Simulation summary

Task: estimate the r2SCAN result for a Ga atom (with a share of the trapped electrons; neighbours O at 1.87, 1.87 and 1.93 Å; nearest metal Zn at 2.32 Å; 3.42 Å from the defect) at an O vacancy holding one H (charge -1; as H on metal; the missing O was bonded to 1 In and 2 Zn; nearest metals Zn at 1.9 Å, In at 2.4 Å, Zn at 2.8 Å, Ga at 3.2 Å and Ga at 3.4 Å) in reduced-density amorphous InGaZnO4 (ρ = 5.24 g cm⁻³) (remark: such values missed their lab check; a learned potential made the glass; metals trap two of the electrons, and in HSE06 such forms are almost never as stable as charge +1).
Answer: C_Q (e²qQ/h) of ⁷¹Ga -22.2 MHz and electric field gradient asymmetry parameter 0.81